Simulation summary

interstitial H in amorphous In-Hf-Zn oxide (In:Hf:Zn = 3:1:2) was studied in DD-PBE0 (remark: a learned potential made the glass; not checked against measurements), where its s.d. across samples of the charge transition level (CTL) for +1/-1 (each charge at its own lowest-energy site, hydride-only data for charge -1) equals 0.13 eV. interstitial hydrogen in amorphous indium tin zinc oxide (In:Sn:Zn = 1:1:1) was studied in HSE06 (remark: a learned potential made the glass; not checked against measurements; the RPA puts such levels lower in energy), where its s.d. across samples of the charge transition level (CTL) for +1/-1 (each charge at its own lowest-energy site, hydride-only data for charge -1) equals 0.14 eV.